Relaxed structures from a DFT study of these cases:
- an N vacancy with added 2 H near the interface of Al2O3 on GaN(0001)
- an N vacancy near the interface of Al2O3 on GaN(0001)

They can include metastable forms and reference structures, such as a clean host or a free molecule. Learned potentials proposed many of the starting structures, and made any amorphous part.

A periodic cell (Al52Ga75H6N74O79, charge +5), relaxed in r2SCAN:
286
Lattice="11.4785 0 0 -0.4415 11.47 0 -0.3313 -0.3754 23.6772" pbc="T T T"
N 8.706 2.452 0.001
N 2.489 3.976 0.135
N 10.902 4.763 0.091
N 6.978 8.544 0.132
N 0.789 10.128 0.125
N 6.524 0.173 0.186
N 0.31 1.691 0.202
N 3.875 9.358 0.172
N 9.179 10.862 0.214
N 4.767 6.312 0.276
N 1.664 7.054 0.267
N 10.062 7.837 0.256
O 7.784 5.518 0.406
Ga 5.135 1.467 0.677
Ga 7.335 3.521 0.749
Ga 8.318 0.728 0.773
Ga 2.112 2.175 0.772
Ga 10.399 2.969 0.758
Ga 4.273 4.497 0.812
Ga 1.197 5.231 0.839
Ga 5.645 9.853 0.82
Ga 2.557 10.647 0.807
Ga 9.735 6.062 0.894
Ga 3.431 7.602 0.885
Ga 0.353 8.383 0.885
Ga 8.7 9.101 0.891
Ga 10.937 11.368 0.859
Ga 6.414 6.941 1.003
N 5.176 1.465 2.644
N 8.282 0.692 2.724
N 2.097 2.207 2.71
N 10.481 2.985 2.712
N 7.371 3.726 2.682
N 4.294 4.505 2.739
N 5.638 9.865 2.748
N 2.541 10.639 2.74
N 1.203 5.278 2.758
N 9.601 6.034 2.775
N 3.414 7.581 2.797
N 0.338 8.348 2.794
N 8.716 9.103 2.801
N 10.937 11.391 2.771
N 6.512 6.825 2.857
Ga 6.509 0.204 3.364
Ga 3.428 0.954 3.384
Ga 0.331 1.715 3.395
Ga 8.72 2.469 3.385
Ga 5.617 3.222 3.379
Ga 2.526 3.986 3.398
Ga 10.929 4.741 3.428
Ga 7.829 5.498 3.4
Ga 4.72 6.288 3.44
Ga 1.648 7.059 3.445
Ga 10.047 7.837 3.446
Ga 3.865 9.377 3.421
Ga 0.786 10.136 3.442
Ga 9.162 10.904 3.421
Ga 6.959 8.63 3.477
N 6.511 0.206 5.312
N 3.423 0.961 5.33
N 0.337 1.717 5.339
N 8.729 2.486 5.327
N 5.632 3.246 5.316
N 2.529 4.009 5.341
N 7.841 5.535 5.327
N 10.932 4.771 5.36
N 4.741 6.313 5.363
N 1.651 7.068 5.377
N 10.052 7.838 5.372
N 6.961 8.626 5.391
N 3.862 9.382 5.356
N 0.777 10.132 5.373
N 9.175 10.906 5.358
Ga 11.38 -0.058 6.018
Ga 8.279 0.703 5.981
Ga 5.187 1.467 5.977
Ga 2.094 2.225 5.995
Ga 10.495 2.982 5.999
Ga 7.402 3.754 5.97
Ga 4.303 4.517 5.964
Ga 1.214 5.285 6.018
Ga 9.603 6.049 5.99
Ga 6.524 6.822 5.975
Ga 3.417 7.598 5.999
Ga 0.337 8.353 6.028
Ga 8.741 9.128 6.018
Ga 5.624 9.906 5.997
Ga 2.536 10.655 6.006
N 8.291 0.704 7.931
N 5.183 1.479 7.927
N 7.414 3.77 7.911
N 4.31 4.539 7.9
N 9.603 6.06 7.928
N 6.537 6.848 7.911
N 3.419 7.616 7.946
N 5.623 9.919 7.941
N -0.081 -0.06 7.975
N 2.093 2.233 7.955
N 10.512 2.984 7.95
N 1.214 5.294 7.984
N 0.345 8.359 7.981
N 8.76 9.136 7.958
N 2.524 10.664 7.958
Ga 5.642 3.271 8.516
Ga 4.767 6.333 8.501
Ga 6.973 8.649 8.529
Ga 6.526 0.232 8.579
Ga 3.421 0.969 8.578
Ga 0.341 1.708 8.634
Ga 8.735 2.487 8.552
Ga 2.567 4.011 8.554
Ga 10.895 4.781 8.577
Ga 7.84 5.559 8.557
Ga 1.667 7.091 8.598
Ga 10.057 7.827 8.596
Ga 3.857 9.408 8.569
Ga 0.78 10.133 8.645
Ga 9.189 10.927 8.606
N 4.778 6.358 10.426
N 6.519 0.277 10.546
N 8.747 2.499 10.489
N 5.648 3.295 10.454
N 2.6 4.01 10.528
N 10.869 4.788 10.546
N 7.815 5.569 10.514
N 10.064 7.811 10.548
N 6.984 8.703 10.464
N 3.845 9.443 10.539
N 3.41 0.982 10.559
N 0.346 1.691 10.64
N 1.685 7.072 10.597
N 9.216 10.951 10.565
N 0.8 10.102 10.654
Ga 1.209 5.246 10.987
Ga 5.179 1.549 11.098
Ga 10.475 2.986 11.142
Ga 7.417 3.767 11.06
Ga 4.379 4.594 11.06
Ga 6.52 6.898 11.057
Ga 3.484 7.628 11.073
Ga 8.768 9.164 11.081
Ga 5.646 9.953 11.08
Ga 8.302 0.737 11.214
Ga 2.108 2.256 11.175
Ga 9.536 6.065 11.239
Ga 0.326 8.302 11.245
Ga 2.539 10.703 11.201
Ga -0.086 -0.112 11.343
H 8.38 0.812 12.77
O 1.052 4.994 12.828
O 6.614 7.383 12.833
O 4.848 1.966 12.912
O 7.373 3.397 12.9
O 4.761 4.777 12.935
O 3.909 7.558 12.87
O 9.05 9.078 12.926
O 5.367 9.994 12.925
O 1.931 2.333 13.118
O 10.475 2.97 13.094
O 9.057 6.186 13.091
O 0.219 8.004 13.161
O -0.286 10.893 13.201
O 3.051 -0.187 13.376
Al 8.164 7.733 13.636
Al 5.683 3.37 13.709
Al 0.655 3.475 13.724
Al 0.822 6.46 13.79
Al 5.34 8.332 13.795
Al 8.807 2.842 13.888
Al 4.019 6.103 13.852
Al 3.416 1.869 14.045
Al 4.212 10.743 14.006
Al 10.505 9.332 14.055
Al 1.395 -0.113 14.469
O 2.396 6.274 14.635
Al 9.415 5.781 14.823
O 4.156 3.294 14.926
O -0.256 5.673 14.911
O 6.901 8.628 14.859
O 8.621 1.391 14.995
O 5.094 6.799 15.028
O 9.508 7.685 15.034
O 4.223 9.319 15.012
O 5.222 0.567 15.088
O 9.072 4.055 15.133
O 6.663 2.965 15.216
O 0.659 9.814 15.328
O 9.34 10.25 15.325
O 0.163 0.946 15.483
O 1.058 3.513 15.46
O 2.64 1.045 15.605
Al 9.968 0.464 15.727
Al 6.873 1.193 15.666
O 7.59 5.943 15.759
Al 7.806 9.673 15.981
Al 6.458 7.286 16.118
Al 7.529 4.2 16.215
Al 2.431 6.405 16.354
Al 1.167 2.014 16.532
Al 0.034 4.791 16.45
Al 4.415 3.795 16.57
O 7.042 11.109 16.637
Al 4.321 0.856 16.684
Al 3.968 9.059 16.691
Al 9.49 7.589 16.831
O 2.411 8.12 16.844
Al 0.924 9.199 16.933
O 9.947 5.858 16.98
O 3.526 5.239 17.088
O 7.865 8.275 17.081
O 6.013 1.466 17.293
O 5.963 4.346 17.267
O 1.181 5.748 17.41
O 5.231 7.963 17.365
O 10.749 8.702 17.373
O 9.751 0.848 17.473
O 3.727 2.421 17.502
O -0.187 3.274 17.478
O 3.871 10.677 17.457
O 8.558 3.751 17.692
Al 9.734 2.526 17.915
Al 7.041 0.456 18.224
O 1.264 1.531 18.394
Al 9.184 5.298 18.501
O 1.559 9.86 18.525
Al 2.768 5.338 18.739
Al 5.858 4.575 18.99
O 9.22 7.21 19.027
Al 5.021 7.559 19.084
Al 10.261 9.129 19.058
O 8.628 10.026 19.135
H 8.282 7.395 19.221
Al 1.502 -0.026 19.289
Al 9.813 0.261 19.276
Al 3.495 2.363 19.289
Al 0.443 3.194 19.293
O 2.251 3.741 19.322
O 4.595 5.85 19.331
Al 4.01 10.563 19.348
O 5.821 10.711 19.26
O -0.608 10.821 19.277
O 8.089 1.284 19.419
O 10.761 4.893 19.384
O 7.502 5.212 19.401
O 3.383 0.559 19.544
O 3.706 8.722 19.452
O 10.341 2.227 19.612
Al 1.894 8.377 19.648
O 0.077 8.096 19.718
O 1.941 6.52 19.771
Al 7.081 9.623 19.787
O 5.127 3.167 19.889
Al 0.143 6.359 19.899
O 6.525 7.979 19.901
Al 8.962 2.064 20.853
Al 7.735 5.19 21.111
O 1.525 -0.197 21.185
O 9.606 0.447 21.232
O 0.554 3.542 21.259
O 3.915 10.588 21.319
O 3.293 2.219 21.399
O 8.948 3.858 21.36
O 1.893 8.723 21.445
O 7.369 9.661 21.544
O 10.873 6.209 21.553
O 10.18 9.182 21.62
Al 3.142 0.421 21.723
Al 4.865 3.351 21.699
O 3.545 4.667 21.656
O 8.11 6.82 21.717
O 4.828 7.652 21.715
O 6.102 4.92 21.758
Al 10.628 4.45 21.905
Al 6.676 8.033 21.89
Al 0.485 9.744 21.94
Al 2.189 3.568 21.955
Al 3.584 8.977 21.995
Al 4.601 5.953 22.124
Al 9.753 7.466 22.108
Al 8.88 10.423 22.073
H 6.205 -0.259 22.843
H -0.031 1.254 22.859
H 1.319 6.73 22.925
H 7.079 5.123 23.174
N 5.244 2.887 23.569
N 3.074 0.528 23.657

A periodic cell (Al52Ga75H6N74O79, charge +5), relaxed in r2SCAN:
286
Lattice="11.4785 0 0 -0.4415 11.47 0 -0.3313 -0.3754 23.6772" pbc="T T T"
N 10.895 4.759 0.141
N 4.794 6.305 0.077
N 0.808 10.076 0.079
N 6.525 0.16 0.192
N 0.327 1.662 0.202
N 2.474 3.969 0.159
N 7 8.553 0.151
N 3.9 9.353 0.198
O 7.799 5.474 0.282
N 1.672 7.031 0.261
N 9.185 10.855 0.314
N 10.042 7.795 0.353
Ga 5.127 1.451 0.654
Ga 10.434 2.947 0.735
Ga 7.348 3.587 0.655
Ga 4.281 4.53 0.729
Ga 8.301 0.698 0.785
Ga 2.128 2.155 0.77
Ga 3.478 7.559 0.821
Ga 5.662 9.828 0.844
Ga 2.551 10.614 0.794
Ga 1.189 5.231 0.865
Ga 9.617 6.004 0.907
Ga 6.462 6.853 0.88
Ga 0.36 8.351 0.895
Ga 8.697 9.083 0.947
Ga 10.979 11.324 0.862
N 5.165 1.449 2.624
N 7.376 3.699 2.608
N 8.274 0.695 2.718
N 2.095 2.194 2.706
N 10.463 2.96 2.68
N 4.3 4.503 2.676
N 2.534 10.622 2.732
N 1.199 5.264 2.774
N 9.588 6.01 2.798
N 6.507 6.803 2.776
N 3.422 7.559 2.751
N 0.341 8.332 2.804
N 8.711 9.09 2.844
N 5.639 9.856 2.762
N 10.946 11.37 2.776
Ga 5.613 3.212 3.325
Ga 6.497 0.195 3.36
Ga 3.422 0.934 3.372
Ga 0.329 1.697 3.381
Ga 8.705 2.465 3.373
Ga 2.538 3.976 3.372
Ga 10.918 4.726 3.416
Ga 7.808 5.484 3.367
Ga 4.731 6.278 3.397
Ga 1.661 7.049 3.432
Ga 10.047 7.814 3.447
Ga 3.86 9.354 3.397
Ga 0.789 10.116 3.448
Ga 9.161 10.896 3.417
Ga 6.944 8.592 3.461
N 6.499 0.198 5.308
N 3.412 0.946 5.318
N 0.324 1.708 5.325
N 8.712 2.481 5.312
N 5.621 3.236 5.274
N 2.527 3.999 5.321
N 10.919 4.757 5.349
N 7.817 5.523 5.304
N 4.733 6.305 5.331
N 3.85 9.371 5.341
N 1.646 7.063 5.367
N 10.042 7.827 5.375
N 6.943 8.609 5.382
N 0.767 10.121 5.376
N 9.16 10.901 5.355
Ga 4.3 4.511 5.936
Ga 11.367 -0.07 6.009
Ga 8.264 0.695 5.973
Ga 5.172 1.462 5.959
Ga 2.086 2.214 5.974
Ga 10.48 2.972 5.981
Ga 7.38 3.747 5.951
Ga 1.206 5.277 5.99
Ga 9.581 6.037 5.969
Ga 6.508 6.811 5.965
Ga 3.412 7.59 5.982
Ga 0.327 8.342 6.024
Ga 8.723 9.117 6.004
Ga 5.61 9.894 5.988
Ga 2.527 10.642 6.001
N 8.267 0.699 7.926
N 5.157 1.474 7.913
N 2.077 2.223 7.937
N 10.488 2.977 7.93
N 7.384 3.765 7.895
N 4.301 4.537 7.879
N 9.571 6.056 7.912
N 6.514 6.846 7.906
N 3.405 7.617 7.933
N 5.603 9.919 7.943
N -0.103 -0.071 7.966
N 1.196 5.295 7.96
N 0.323 8.355 7.98
N 8.732 9.131 7.953
N 2.505 10.656 7.954
Ga 8.707 2.486 8.529
Ga 5.618 3.258 8.508
Ga 2.55 4.008 8.512
Ga 10.872 4.779 8.538
Ga 7.81 5.552 8.547
Ga 4.744 6.334 8.488
Ga 6.948 8.646 8.531
Ga 6.499 0.237 8.574
Ga 3.402 0.956 8.581
Ga 0.319 1.7 8.603
Ga 1.654 7.094 8.58
Ga 10.032 7.823 8.584
Ga 3.836 9.407 8.577
Ga 0.764 10.129 8.649
Ga 9.166 10.919 8.597
N 4.747 6.367 10.42
N 8.71 2.506 10.465
N 5.614 3.277 10.456
N 2.579 4.019 10.48
N 10.839 4.791 10.502
N 7.772 5.562 10.511
N 10.028 7.809 10.544
N 6.949 8.703 10.48
N 6.485 0.3 10.555
N 3.378 0.966 10.564
N 0.313 1.687 10.603
N 1.672 7.087 10.587
N 3.822 9.449 10.55
N 9.183 10.945 10.564
N 0.772 10.102 10.654
Ga 1.186 5.256 10.927
Ga 4.353 4.593 11.016
Ga 5.12 1.55 11.137
Ga 2.077 2.264 11.116
Ga 10.446 2.987 11.081
Ga 7.379 3.758 11.062
Ga 6.484 6.896 11.062
Ga 3.467 7.642 11.081
Ga 8.736 9.16 11.091
Ga 5.615 9.978 11.071
Ga 8.279 0.747 11.194
Ga 9.506 6.055 11.211
Ga 0.297 8.303 11.23
Ga -0.113 -0.11 11.326
Ga 2.506 10.687 11.287
O 1.002 5.024 12.748
H 8.404 0.862 12.75
O 7.329 3.342 12.909
O 4.806 4.795 12.878
O 6.546 7.375 12.866
O 3.957 7.594 12.9
O 5.374 10.098 12.942
O 4.737 1.978 12.995
O 1.875 2.433 13.016
O 10.425 2.968 13.028
O 8.977 9.059 12.95
O 8.984 6.146 13.061
O 0.166 7.999 13.148
O -0.352 10.911 13.207
O 2.556 11.046 13.277
Al 0.567 3.531 13.64
Al 8.13 7.674 13.644
Al 5.661 3.38 13.721
Al 5.341 8.467 13.742
Al 8.8 2.775 13.837
Al 4.016 6.079 13.795
Al 0.781 6.451 13.764
Al 10.468 9.321 14.049
Al 4.169 10.815 14.04
Al 3.268 2.15 14.092
Al 1.385 -0.159 14.426
O 2.374 6.235 14.528
O -0.333 5.555 14.78
Al 9.352 5.71 14.783
O 4.077 3.524 14.93
O 6.819 8.477 14.933
O 8.588 1.354 14.972
O 9.501 7.627 15.01
O 4.302 9.355 15.045
O 9.023 3.98 15.107
O 5.243 0.577 15.189
O 2.463 1.096 15.343
O 6.55 2.958 15.276
O 4.783 6.575 15.318
O 0.641 9.761 15.285
O 0.991 3.431 15.359
O 9.305 10.154 15.389
O -0.007 0.837 15.688
Al 6.926 1.153 15.675
O 7.529 5.874 15.652
Al 9.804 0.374 15.847
Al 7.767 9.534 16.021
Al 7.528 4.152 16.222
Al 2.853 6.442 16.19
Al 6.372 7.134 16.157
Al 0.047 4.738 16.32
Al 1.134 1.949 16.451
Al 4.511 3.876 16.593
O 7.04 11.004 16.574
Al 4.081 9.092 16.749
Al 9.566 7.556 16.793
O 2.552 8.118 16.772
Al 1.026 9.105 16.842
Al 4.673 0.851 16.872
O 9.933 5.814 16.938
O 1.274 5.77 17.04
O 7.953 8.172 17.145
O 6.025 4.455 17.336
O 3.605 5.25 17.338
O 6.305 1.48 17.384
O 3.922 2.394 17.398
O 5.299 7.933 17.434
O 10.86 8.608 17.415
O -0.138 3.27 17.46
O 3.986 10.693 17.532
O 9.311 0.894 17.608
O 8.577 3.723 17.687
Al 9.795 2.544 17.936
O 1.642 1.471 18.189
Al 7.439 0.517 18.278
O 1.551 9.808 18.438
Al 9.168 5.245 18.49
Al 2.247 5.341 18.466
Al 10.438 9.44 18.95
Al 3.26 2.314 19.062
Al 5.856 4.594 19.081
O 9.459 7.029 19.136
O -0.544 11.114 19.099
Al 1.64 -0.033 19.18
O 2.087 3.762 19.213
Al 5.14 7.622 19.195
O 5.989 10.782 19.236
O 10.793 4.954 19.343
O 8.779 10.127 19.272
Al 0.308 3.41 19.41
O 3.766 8.769 19.433
Al 4.191 10.607 19.424
O 7.561 5.156 19.48
O 1.641 6.627 19.519
H 8.632 7.373 19.518
O 3.471 0.542 19.57
Al 9.893 0.483 19.609
O 10.481 2.22 19.561
Al 1.942 8.425 19.649
O 4.887 5.971 19.772
O 8.125 1.275 19.873
O 5.013 3.178 19.853
Al -0.204 6.636 19.869
O 6.656 8.091 19.946
Al 7.205 9.718 19.865
O 0.049 8.45 19.981
O 1.137 11.111 21.082
Al 7.828 5.196 21.19
O 0.519 3.634 21.297
O 3.994 10.605 21.349
O 3.135 2.183 21.409
O 9.819 0.497 21.477
Al 8.718 1.962 21.52
O 8.99 3.853 21.463
O 2.018 8.614 21.465
Al 4.694 3.219 21.626
O 3.487 4.622 21.613
O 10.784 6.263 21.569
O 7.387 9.773 21.628
Al 3.117 0.378 21.696
O 8.095 6.866 21.73
O 4.895 7.742 21.71
O 6.147 4.851 21.806
Al 4.573 5.978 21.777
O 10.122 9.169 21.794
Al 0.495 9.575 21.842
Al 6.705 8.11 21.92
Al 2.129 3.571 21.998
Al 10.617 4.502 21.98
Al 3.65 9 22.04
Al 9.693 7.489 22.234
Al 8.928 10.427 22.191
H 6.457 4.855 22.769
H 6.208 -0.291 22.851
H -0.023 1.197 22.862
H 1.316 6.699 22.92
N 8.37 2.031 23.504
N 5.231 2.853 23.493
N 3.065 0.498 23.64

A periodic cell (Al52Ga75H6N74O79, charge +5), relaxed in r2SCAN:
286
Lattice="11.4785 0 0 -0.4415 11.47 0 -0.3313 -0.3754 23.6772" pbc="T T T"
N 0.748 10.103 0.033
N 2.448 3.978 0.135
N 10.856 4.769 0.061
N 6.95 8.575 0.142
N 6.505 0.194 0.215
N 0.272 1.694 0.205
N 3.874 9.377 0.218
N 8.649 2.485 0.287
N 4.74 6.313 0.266
N 1.638 7.059 0.252
N 10.014 7.844 0.277
N 9.119 10.887 0.262
O 7.736 5.509 0.403
Ga 5.085 1.465 0.67
Ga 2.088 2.166 0.757
Ga 10.455 3.007 0.827
Ga 7.201 3.606 0.842
Ga 4.223 4.511 0.805
Ga 1.164 5.248 0.822
Ga 2.498 10.638 0.764
Ga 10.92 11.342 0.822
Ga 8.264 0.665 0.91
Ga 9.706 6.071 0.894
Ga 3.404 7.61 0.875
Ga 0.322 8.391 0.858
Ga 8.669 9.11 0.909
Ga 5.626 9.867 0.855
Ga 6.376 6.968 0.994
N 5.149 1.468 2.645
N 2.071 2.208 2.699
N 10.461 2.991 2.748
N 7.333 3.739 2.735
N 4.266 4.507 2.735
N 1.173 5.281 2.745
N 2.507 10.64 2.715
N 8.253 0.696 2.808
N 9.575 6.03 2.776
N 3.39 7.581 2.79
N 0.314 8.348 2.777
N 8.691 9.106 2.819
N 5.618 9.875 2.776
N 10.916 11.387 2.752
N 6.486 6.833 2.851
Ga 6.466 0.207 3.404
Ga 3.397 0.947 3.372
Ga 0.316 1.701 3.399
Ga 8.697 2.482 3.424
Ga 5.569 3.221 3.404
Ga 2.495 3.987 3.389
Ga 10.911 4.755 3.445
Ga 7.803 5.52 3.419
Ga 4.696 6.292 3.436
Ga 1.625 7.063 3.433
Ga 10.029 7.839 3.442
Ga 3.833 9.38 3.409
Ga 0.764 10.132 3.431
Ga 9.157 10.896 3.444
Ga 6.936 8.633 3.491
N 6.489 0.205 5.338
N 3.404 0.956 5.319
N 0.321 1.71 5.338
N 5.61 3.243 5.33
N 2.51 4.006 5.333
N 7.824 5.538 5.338
N 3.843 9.38 5.347
N 8.713 2.489 5.351
N 10.916 4.77 5.368
N 4.725 6.311 5.358
N 1.635 7.065 5.367
N 10.038 7.833 5.368
N 6.945 8.623 5.401
N 0.761 10.127 5.364
N 9.163 10.901 5.372
Ga 11.37 -0.066 6.024
Ga 8.264 0.697 5.99
Ga 5.161 1.463 5.987
Ga 2.08 2.22 5.99
Ga 10.486 2.98 6.005
Ga 7.382 3.757 5.981
Ga 4.282 4.519 5.964
Ga 1.202 5.284 6.018
Ga 9.588 6.05 5.997
Ga 6.505 6.821 5.983
Ga 3.4 7.598 5.992
Ga 0.323 8.349 6.025
Ga 8.728 9.12 6.022
Ga 5.603 9.898 6.003
Ga 2.519 10.65 6
N 8.282 0.694 7.933
N 5.169 1.473 7.928
N 2.086 2.223 7.947
N 7.406 3.765 7.917
N 4.303 4.536 7.896
N 9.595 6.054 7.93
N 6.529 6.84 7.914
N 3.412 7.611 7.937
N 5.614 9.909 7.943
N 2.517 10.656 7.947
N -0.087 -0.071 7.974
N 10.506 2.976 7.951
N 1.207 5.288 7.98
N 0.337 8.35 7.976
N 8.753 9.123 7.958
Ga 8.728 2.477 8.548
Ga 5.633 3.265 8.511
Ga 2.561 4.001 8.542
Ga 4.758 6.33 8.499
Ga 6.966 8.64 8.532
Ga 6.513 0.224 8.573
Ga 3.411 0.955 8.58
Ga 0.335 1.697 8.627
Ga 10.887 4.775 8.575
Ga 7.834 5.556 8.563
Ga 1.664 7.085 8.593
Ga 10.053 7.818 8.6
Ga 3.847 9.402 8.572
Ga 0.779 10.123 8.643
Ga 9.182 10.913 8.603
N 5.65 3.285 10.445
N 4.781 6.352 10.421
N 6.508 0.268 10.532
N 8.746 2.482 10.483
N 2.606 3.996 10.51
N 10.868 4.776 10.54
N 7.82 5.563 10.519
N 10.066 7.794 10.549
N 6.985 8.689 10.464
N 3.844 9.436 10.534
N 3.409 0.963 10.552
N 0.345 1.675 10.63
N 1.694 7.06 10.59
N 0.807 10.086 10.637
N 9.212 10.93 10.556
Ga 7.42 3.758 11.041
Ga 4.383 4.586 11.043
Ga 1.215 5.232 10.963
Ga 5.173 1.541 11.089
Ga 2.111 2.24 11.148
Ga 10.475 2.971 11.126
Ga 6.522 6.888 11.064
Ga 3.492 7.625 11.073
Ga 8.768 9.146 11.088
Ga 5.647 9.942 11.067
Ga 8.294 0.717 11.2
Ga 0.333 8.291 11.231
Ga 2.54 10.685 11.237
Ga -0.087 -0.137 11.318
Ga 9.541 6.05 11.255
H 8.34 0.75 12.746
O 1.075 4.963 12.796
O 6.643 7.363 12.843
O 4.848 1.991 12.906
O 7.394 3.408 12.883
O 4.804 4.785 12.906
O 3.959 7.57 12.861
O 9.067 9.037 12.925
O 5.42 9.987 12.913
O 1.948 2.321 13.085
O 10.478 2.959 13.076
O 9.08 6.149 13.119
O 0.245 7.976 13.143
O -0.281 10.841 13.165
O 2.619 11.147 13.277
Al 5.724 3.388 13.697
Al 0.659 3.457 13.697
Al 8.197 7.692 13.65
Al 4.07 6.107 13.827
Al 0.848 6.428 13.756
Al 5.388 8.337 13.8
Al 8.815 2.86 13.871
Al 3.432 1.982 14.039
Al 10.536 9.272 14.045
Al 4.239 10.735 13.968
Al 1.45 -0.162 14.377
O 2.433 6.257 14.577
O 8.636 1.35 14.879
O 4.198 3.363 14.914
O -0.231 5.618 14.857
Al 9.441 5.757 14.873
O 6.959 8.593 14.879
O 5.271 0.557 15.037
O 5.11 6.793 15.044
O 9.594 7.682 15.047
O 4.294 9.332 15.003
O 6.706 2.959 15.2
O 9.116 4.006 15.168
O 0.243 0.953 15.333
O 0.713 9.808 15.307
O 9.401 10.227 15.308
O 1.115 3.481 15.419
Al 10.045 0.467 15.535
O 2.726 1.041 15.507
Al 6.914 1.168 15.606
O 7.613 5.912 15.71
Al 7.888 9.629 15.993
Al 6.51 7.261 16.126
Al 7.547 4.188 16.234
Al 2.524 6.441 16.284
Al 0.111 4.778 16.388
Al 1.254 1.958 16.456
Al 4.36 0.863 16.63
Al 4.434 3.827 16.571
O 7.084 11.072 16.596
Al 4.043 9.081 16.683
O 2.497 8.141 16.785
O 9.963 5.83 16.927
Al 9.628 7.588 16.864
Al 1.02 9.212 16.914
O 3.552 5.262 17.092
O 7.981 8.225 17.097
O 6.043 1.456 17.231
O 9.846 0.923 17.252
O 5.98 4.364 17.269
O 1.23 5.78 17.29
O 5.306 7.983 17.361
O 10.888 8.688 17.434
O 3.901 10.702 17.439
O 3.753 2.427 17.453
O -0.104 3.338 17.469
O 8.582 3.778 17.72
Al 9.815 2.59 17.751
Al 7.01 0.388 18.144
O 1.367 1.41 18.199
Al 9.2 5.383 18.511
O 1.603 9.846 18.517
Al 2.612 5.397 18.663
Al 9.811 0.24 18.92
Al 5.809 4.634 18.988
O 9.694 7.17 19.088
Al 5.027 7.574 19.074
Al 10.253 9.109 19.098
O 8.621 10.034 19.06
Al 1.498 -0.046 19.225
O 8.185 1.198 19.217
Al 3.443 2.372 19.224
O 5.831 10.697 19.237
O -0.641 10.861 19.217
Al 0.375 3.37 19.314
O 2.19 3.761 19.267
O 4.53 5.893 19.345
Al 4.019 10.572 19.347
O 10.746 4.879 19.442
O 7.48 5.277 19.367
O 3.722 8.737 19.419
O 10.401 2.19 19.468
O 3.4 0.576 19.563
O 1.697 6.611 19.619
Al 1.933 8.413 19.713
Al -0.167 6.603 19.841
Al 7.098 9.594 19.763
O 5.073 3.194 19.857
O 6.48 7.994 19.942
O 0.117 8.446 20.107
Al 9.002 2.102 20.566
O 1.523 -0.287 21.108
Al 7.689 5.216 21.074
O 0.51 3.547 21.265
O 8.885 3.811 21.31
O 3.94 10.604 21.324
O 3.24 2.233 21.396
O 9.35 0.704 21.513
O 2.015 8.666 21.517
O 7.305 9.718 21.532
O 10.756 6.27 21.562
Al 3.105 0.406 21.666
Al 4.803 3.363 21.665
O 3.489 4.686 21.651
O 6.059 4.904 21.729
O 9.986 9.258 21.692
Al 10.583 4.495 21.848
O 8.024 6.816 21.76
O 4.817 7.663 21.756
Al 0.43 9.591 21.764
Al 6.636 8.068 21.876
Al 2.143 3.573 21.956
Al 4.568 5.961 22.105
Al 9.633 7.525 22.127
Al 3.635 9.01 22.052
Al 8.768 10.543 22.107
H 6.223 -0.258 22.874
H -0.101 1.286 22.862
H 1.306 6.745 22.911
H 8.339 1.99 22.957
H 7.045 5.127 23.165
N 3.037 0.526 23.629
N 5.204 2.892 23.563
